Calculated properties

Mn diffusion along the Σ11 (332)[1-10] symmetric tilt grain boundary in fcc Cu by r²SCAN (remark: this method missed its lab check) → [1-10] diffusion activation energy, migration plus any defect formation 1.19 eV, [11-3] diffusion activation energy, migration plus any defect formation 1.84 eV
hexagonal 2H-WS2 (P63/mmc) with S sites 1% occupied by Cl (3.7×10²⁰ dopants/cm³), bulk layered crystal, periodic neutral dopants, undoped r2SCAN+rVV10 lattice, site symmetry m, no SOC by TASK on r2SCAN+rVV10 geometries (remark: not checked against measurements; another form is close in energy, and other methods may prefer it; other states lie between the host-like edges) → calculated dopant-induced band-gap change ΔE_g between host-derived band edges -0.029 eV
amorphous In-Ga-Zn oxide (In:Ga:Zn = 2:1:3), In atom (bonded to 5 O; to 6 O without the defect; 2.56 Å from the defect) at an O vacancy (charge 0; the missing O was bonded to 2 In and 1 Zn; nearest metals In at 2.0 Å, Zn at 2.3 Å, In at 2.6 Å, Zn at 2.6 Å and In at 3.0 Å) by LAK on r2SCAN geometries (remark: such values missed their lab check, which had only other elements; a learned potential made the glass; it may ionize in a larger cell) → ¹¹⁵In quadrupolar coupling constant C_Q 266 MHz
the reaction Ta(CH3O)(NH2)* + H* → Ta(NH2)* + CH3OH* on N-terminated ε-TaN(10-11) by r2SCAN+rVV10//rev-vdW-DF2 (remark: the same calculation in rev-vdW-DF2 missed its lab check; the saddle is only one stage's, and another may be higher; DFT didn't follow the whole path) → E_act vs. separately adsorbed reactants 3.17 eV
ZrN [Fm-3m], vacancy-assisted bismuth migration, occupying the N lattice site, associated with a missing N atom by r²SCAN (remark: this method missed its lab check) → Q at fixed vacancy concentration 2.80 eV
non-polar orthorhombic (Pbcn) HfO2 with Sr on 3.12% of the cation sites and Mo on 3.12% of the cation sites, stress-free, one quasi-random Hf30SrMoO64 cell by PBEsol (remark: not checked against measurements) → energy relative to the polar orthorhombic Pca2_1 phase 45.2 meV per formula unit
clean Au(111) single-crystal surface, ordered monolayer of the phosphonic acid C12H24F3O3P (R-PO(OH)2 → RPO3H* + ½ H2, R = 12,12,12-trifluorododecyl), 3.43 molecules/nm², 1 per cell by rev-vdW-DF2 (remark: this kind of calculation missed its lab check; such changes were mostly too negative; without the herringbone reconstruction) → work function difference (coated minus uncoated) -0.07 eV
MgO [Fm-3m], B on Mg's site next to F on O's site, charge -1, spin 1/2, about Cs symmetry, nucleus: F with 4 Mg at 1.88 to 2.18 Å, part of the defect, 2.55 Å from the atom with the most spin by HSE06 (remark: in a test radical the isotropic part was over 25% off the all-electron value) → smallest-magnitude principal value of the ¹⁹F hyperfine tensor 37.7 MHz, principal value of A(¹⁹F) with the second-largest magnitude 43.0 MHz, largest-magnitude principal value of the ¹⁹F hyperfine tensor 89.7 MHz, core contribution to the ¹⁹F Fermi-contact hyperfine coupling -7.38 MHz
gas-phase ligand exchange Cu(P(CH3)3)Cp + Al(CH3)3 → Cu(P(CH3)3)(CH3) + Al(CH3)2Cp by r2SCAN-D4//ωB97X-D3(BJ) (remark: not checked against measurements) → ΔH_rxn at 298 K 65.4 kJ/mol
Al2O3 on GaN(0001), added F atom (bonded to 1 Ga at 1.92 Å and 1 Al at 1.97 Å with an angle of 92°; 0.2 Å into the amorphous Al2O3 from the interface at the Ga face (0001) of GaN) at an N vacancy with added 2 F (charge +1; 1.1 Å into the GaN from the interface at the Ga face (0001) of GaN) in a stack by r2SCAN ΔSCF on HSE06 geometries (remark: atoms' shifts narrowly missed their lab check; one small model of the interface; the glass has partly ordered; includes a wider rearrangement of the stack) → F 1s line position on the binding-energy scale (GaN VBM at zero, calibrated to one measured line) 684.73 eV
short-circuited capacitor of tetragonal P4mm PbTiO3(001) with Ni-terminated NiAl(001) electrodes, 16 cation planes thick, ending in TiO2 below and PbO above, CsCl-type NiAl strained to fit the film, abrupt single-domain model, at the top electrode by PBEsol on r2SCAN+rVV10 geometries (remark: the same calculation in r2SCAN+rVV10 missed its lab check; carriers spilled into the film in r2SCAN+rVV10, so barriers and fields reflect a pinned band edge, not the interface; includes any change in the interface's bonding) → Φ_n(P away from electrode) − Φ_n(P toward electrode) 0.45 eV
Ni2Si [Pnma], Mg dissolved, rich limits from the elemental reference phases or the onset of spontaneous vacancy formation, neglecting secondary compound phases by RPBE on r2SCAN geometries (remark: the same calculation in r2SCAN missed its lab check) → equilibrium activation energy Q for diffusion via Ni vacancies in the Ni-rich limit, measured from its lowest-energy site 3.95 eV, equilibrium activation energy for diffusion by the Ni vacancy mechanism, relative to its most stable site (Si-rich limit) 1.51 eV